Simulation summary

With DFT-HSE06, we obtain for Pb_{Al} in ordered Sc₀.₂₅In₀.₅Al₀.₂₅N [R3m] (1-in-4 replacement) a computed widest band gap in the vicinity of the Fermi level of 1.160 eV and a computed HOMO-LUMO gap of 0.000 eV.

With HSE06+D3(BJ), we obtain for 2H-MoS₂ [P6₃/mmc] a computed widest band gap in the vicinity of the Fermi level of 1.226 eV and a computed HOMO-LUMO gap of 1.226 eV.

Calculations on a neutral Sn vacancy in Sr2SbSnAs [P-1] (30-atom cell) with SOGGA11-X yield a computed widest band gap in the vicinity of the Fermi level of 2.055 eV and a computed HOMO-LUMO gap of 2.055 eV.

Calculations on ordered Mg₀.₄Zn₀.₆S₀.₆Te₀.₄ [R3m] with GW (G₀W₀@PBEsol) yield a computed widest band gap in the vicinity of the Fermi level of 1.580 eV and a computed HOMO-LUMO gap of 1.580 eV.